Calculated properties

With TPSS, we obtain for SnSSe (R3m) (on the lattice of WSSe) a density of states within about 0.2 eV of the Fermi level of 0.565 states/eV per atom and a mean Fermi velocity of 7.275 10⁵ m/s.

Calculations on Zn4Se3S (Pm-3m) with DFT (PBE) yield a density of states within about 0.2 eV of the Fermi level of 0.258 states/eV per atom, a shear modulus (Hill average) of 34.58 GPa, a Young's modulus (Hill average) of 89.85 GPa, an elastic constant C11 of 116.4 GPa, an elastic constant C12 of 53.55 GPa and an elastic constant C44 of 36.85 GPa.

Calculations on CeYCo$_4$Si$_4$ (cerium yttrium cobalt silicide) (C2/m, monoclinic) ((001) in-plane biaxial strain of -2%) with DFT (PBE) (remark: doubtful) yield a density of states within about 0.2 eV of the Fermi level of 0.890 states/eV per atom.

Calculations on intermetallic NbAl$_2$ (Fm-3m, cubic) with RPBE yield a density of states within about 0.2 eV of the Fermi level of 1.093 states/eV per atom.

With DFT (PBE), we obtain for NbTa5IrPt (Pmm2) (-1% biaxial strain in the (100) plane) a density of states within about 0.2 eV of the Fermi level of 0.716 states/eV per atom, an energy relative to the unstrained cell of 5.742 meV/atom and a mean in-plane stress, positive in tension of -5.321 GPa.

With DFT-LDA, we obtain for Cr$_3$Ru$_3$P$_2$ (chromium ruthenium phosphide) (Pm, monoclinic) (lattice fixed to that of Mo$_3$Ru$_3$P$_2$) a density of states within about 0.2 eV of the Fermi level of 0.848 states/eV per atom and a largest spin moment on one atom of 0.013 μB.

With SCAN, we obtain for intermetallic Cu$_2$MnSn (Cmcm, orthorhombic) a density of states within about 0.2 eV of the Fermi level of 0.402 states/eV per atom, a spin polarisation near the Fermi level of -35.45 % and a largest spin moment on one atom of 3.921 μB. In experiments on Cu2MnSn (Heusler, Fm-3m), the ordered moment is 4.1 μB (for Mn).

Calculations on β-nickel monoaluminide (+2% uniaxial deformation along [111]) with DFT (r2SCAN) yield a density of states within about 0.2 eV of the Fermi level of 0.399 states/eV per atom, a mean Fermi velocity of 7.561 10⁵ m/s, an energy relative to the unstrained cell of 4.332 meV/atom and a uniaxial stress, positive in tension of 5.925 GPa.